First-principles data

- Ge2O8SiSn in P2/m, neutral O vacancy (next to 2 Ge and 1 Sn), 48-atom simulation cell: SCAN0 computed widest gap near the Fermi level 4.653 eV, computed gap between filled and empty levels 4.653 eV